Simulation summary

Within r2SCAN with spin–orbit coupling, Al8Fe4Sc [I4/mmm, No. 139] is found to have a magnetic anisotropy constant K of -0.19 MJ/m³ and a MAE of -0.054 meV per magnetic atom.
Within r2SCAN with spin–orbit coupling, Fe3Si4V [R3, No. 146] is found to have a magnetic anisotropy constant K of 0.12 MJ/m³ and a MAE of 0.023 meV per magnetic atom.
Cu6AuSn [P-6m2] was studied in r2SCAN meta-GGA, where its electric field gradient V_zz at Au equals -0.12 ×10²¹ V/m², its η of the EFG at Au equals 0.37, its magnitude of e²qQ/h at the Au site equals 1.58 MHz and its maximum gold nuclear quadrupole resonance (NQR) frequency equals 0.810 MHz.
Interstitial Te (Te_{i}) in ordered CdTe0.2S0.8 [I-4m2, No. 119] was studied in r2SCAN+rVV10 with HSE06 band edges, where its (2+/0) thermodynamic transition level above the valence band edge equals 0.35 eV and its (2+/0) thermodynamic transition level below the conduction band edge equals 1.03 eV.
Within r2SCAN meta-GGA, Au6Ba2MgSi [R-3m, No. 166] is found to have an electric field gradient V_zz at Au of -20.8 ×10²¹ V/m², a η of the EFG at Au of 0.40, a magnitude of e²qQ/h at the Au site of 275 MHz and a maximum gold nuclear quadrupole resonance (NQR) frequency of 141 MHz.
Cl substituting for Se (Cl_{Se}) in LaSeF (lanthanum fluoride selenide) [P6_3/mmc, No. 194] (at the allowed chemical potentials that minimize its formation energy) was studied in r2SCAN with HSE06 band edges (remark: further charges may be stable), where its defect formation energy ΔH_D,q (q = 0, E_F = E_V) equals 0.26 eV.
Within r2SCAN+rVV10, P-43m Cu3VSe4(100) on F-43m BeSe(100) is found to have a work of separation W_sep of 0.43 J/m2.
Interstitial Rh (Rh_{i}) in delafossite CuO2Rh was studied in r2SCAN with HSE06 band edges, where its ZPL for capture of a valence-band hole (initial charge state 0) equals 1.15 eV, its Franck–Condon shift for hole capture at charge 0 equals 0.03 eV, its PL peak position for radiative hole capture by the 0 charge state equals 1.12 eV and its emission linewidth at 300 K for hole capture by the 0 charge state equals 0.10 eV.
Within HSE06 with spin–orbit coupling, AgS3SrY [C2/m, No. 12] is found to have a S (undoped, highest-σ direction, 900 K) of -66 μV K⁻¹.
Interstitial S (S_{i}) in FHfKS2 [P2_1/m, No. 11] (at the allowed chemical potentials that minimize its formation energy) was studied in r2SCAN with HSE06 band edges, where its defect formation energy ΔH_D,q (q = +4, E_F = E_V) equals 0.65 eV, its defect formation energy ΔH_D,q (q = +3, E_F = E_V) equals 0.25 eV, its defect formation energy ΔH_D,q (q = +1, E_F = E_V) equals 0.65 eV and its defect formation energy ΔH_D,q (q = 0, E_F = E_V) equals 0.77 eV.
Al2CrS4 [I-4, No. 82] was studied in r2SCAN meta-GGA, where its one-dimensional r.m.s. amplitude of vibration of aluminum atoms at 0 K equals 0.053 angstrom, its one-dimensional r.m.s. amplitude of vibration of chromium atoms at 0 K equals 0.054 angstrom and its one-dimensional r.m.s. amplitude of vibration of sulfur atoms at 0 K equals 0.055 angstrom.
Co on Ta's site in Ba2InTaO6 [Fm-3m] (in the growth that favours it most) was studied in r2SCAN with HSE06 band edges, where its formation energy with the Fermi level at midgap equals -0.37 eV.
AuPt2Sr5 [I4/mcm, No. 140] was studied in r2SCAN meta-GGA, where its electric field gradient V_zz at Pt equals -18.2 ×10²¹ V/m², its η of the EFG at Pt equals 0.03, its electric field gradient V_zz at Au equals -14.1 ×10²¹ V/m², its η of the EFG at Au equals 0.00, its magnitude of e²qQ/h at the Au site equals 187 MHz and its maximum gold nuclear quadrupole resonance (NQR) frequency equals 93.4 MHz.
Within r2SCAN meta-GGA, Pd2Ti3Zr [P4mm, No. 99] is found to have a number of electrons per f.u. not assigned to any atom of 0.20.
The Si vacancy (V_{Si}) in BeCu2SiTe4 [I-42m, No. 121] was studied in HSE06 hybrid DFT (remark: further charges may be stable), where its (2−/3−) thermodynamic transition level above the valence band edge equals 0.75 eV and its (2−/3−) thermodynamic transition level below the conduction band edge equals 0.07 eV.
Au(111) bonded to rutile-structured TiO2(110) was studied in r2SCAN+rVV10 (remark: this method failed a lab check: a work of adhesion's change between two substrates), where its work of separation W_sep equals 0.53 J/m2, its adhesion energy W_ad (capped at twice the metal's surface energy) equals 0.53 J/m2 and its θ_c equals 125 degrees. Experimentally, Au on TiO2 has a work of adhesion of 0.54 J/m² ((110) face, solid metal particles, ultrahigh vacuum, GISAXS particle shape).
Within r2SCAN with HSE06 band edges, Nb on Ti's site in HfTiO4 [I41/a] (remark: further charges may be stable) is found to have a classical activation energy for non-radiative capture of a hole by the defect with charge 0 of 4.12 eV.
Within r2SCAN+rVV10, cubic Cu3NbSe4(110) on an orthorhombic AlGaN2(100) [wurtzite (11-20)] substrate is found to have a work of separation W_sep of 0.77 J/m2 and a potential step due to the interface dipole of 1.77 eV.
Within r2SCAN meta-GGA, Al2MgPt2Sr [P-3m1, No. 164] is found to have an electric field gradient V_zz at Pt of 14.4 ×10²¹ V/m² and a η of the EFG at Pt of 0.00.
Within r2SCAN+U, CoMgMn3O8 [Cm, No. 8] is found to have a Pugh's ratio B/G of 2.22, a compressional wave velocity of 7.00 km/s, a transverse speed of sound of 3.72 km/s, an average sound speed v_avg of 4.15 km/s, a characteristic Debye temperature Θ of 559 K and a κ_L,min of 1.6 W/(m K).
Within r2SCAN meta-GGA, AuC4Sc6 [Cmcm, No. 63] is found to have an electric field gradient V_zz at Au of 26.5 ×10²¹ V/m², a η of the EFG at Au of 0.76, a magnitude of e²qQ/h at the Au site of 350 MHz and a maximum gold nuclear quadrupole resonance (NQR) frequency of 191 MHz.
Mn substituting for Zn (Mn_{Zn}) in NaZnPO4 (sodium zinc phosphate) [P2_1/c, No. 14] (at the allowed chemical potentials that minimize its formation energy) was studied in r2SCAN with HSE06 band edges, where its defect formation energy ΔH_D,q (q = 0, E_F = E_V) equals 0.22 eV.
Within HSE06 with spin–orbit coupling, holes in Ag2Hf(PO4)2 [P-3] (remark: The holes are so heavy that they may hop rather than move in bands, which the calculation assumes) is found to have a maximum power factor divided by relaxation time at 300 K of 17 ×10¹⁰ W/(m K² s), a maximum power factor divided by relaxation time at 600 K of 16 ×10¹⁰ W/(m K² s) and a maximum power factor divided by relaxation time at 900 K of 13 ×10¹⁰ W/(m K² s).
Hg2O3Zn [Cmc2_1, No. 36] was studied in r2SCAN meta-GGA, where its electric field gradient V_zz at Hg equals 13.2 ×10²¹ V/m², its η of the EFG at Hg equals 0.41, its magnitude of e²qQ/h at the Hg site equals 123 MHz and its maximum mercury nuclear quadrupole resonance (NQR) frequency equals 63.3 MHz.